{"compound": "CaGa2Pt", "space_group": "Cmcm", "method": "r²SCAN", "volume per atom [A^3/atom]": 19}